rock-salt ZrN(110) slab, d_slab = 8.1 Å by LDA (remark: doubtful: it includes the strain energy of another functional's geometry) → surface energy γ 3.2 J/m²